| crystal | symmetry | method | result |
|---|---|---|---|
| ScCoPdAl | F-43m | r2SCAN | per-atom electron population of the occupied Sc(3d) states 1.9; occupied Sc 3d band center relative to the Fermi level -2.41 eV; per-atom electron population of the occupied Co(3d) states 7.9; occupied Co 3d band center relative to the Fermi level -2.02 eV; per-atom electron population of the occupied Pd(4d) states 9.2; occupied Pd 4d band center relative to the Fermi level -4.00 eV |
| YWMnSi2 | I-4m2 | r2SCAN | per-atom electron population of the occupied Y(4d) states 2.2; occupied Y 4d band center relative to the Fermi level -2.88 eV; per-atom electron population of the occupied W(5d) states 5.3; occupied W 5d band center relative to the Fermi level -2.45 eV; per-atom electron population of the occupied Mn(3d) states 5.7; occupied Mn 3d band center relative to the Fermi level -2.53 eV |